DFT results

- gaseous GeMe3(StBu)⁻, doublet, anion of: (tert-butanethiolato)trimethylgermane: ωB97X-D3(BJ) (remark: the ion is at best metastable) largest C–Ge–S bond angle 158 deg